First-principles data

Compound  Space group  Functional  Remark  Result  lab value
RbErO2  R-3m, no. 166  HSE  4f levels left out  computed least direct gap 5.31 eV  -
LuBiSe3  C2/m  HSE  -  computed least direct gap 1.97 eV  -
KSc2InSe4  P-6m2, no. 187  HSE  -  computed least direct gap 2.32 eV  -
Lu2O2IBr  P2/m, no. 10  HSEsol  -  computed least direct gap 3.50 eV; computed band gap with spin-orbit coupling 3.30 eV; density 7.59 g/cm³; energy above competing phases 29 meV/atom  -
TaCl4  C2/m, no. 12  HSE  -  computed least direct gap 2.15 eV  -
Mg2CdMoO6  R3  HSE  -  computed least direct gap 3.53 eV  -
Bi2Ge3Te6  R-3m, no. 166  HSE  -  computed least direct gap 0.98 eV  band gap 0.24 eV (0 K)
ZrI3  Pnnm, no. 58  HSE  -  computed least direct gap 1.13 eV  -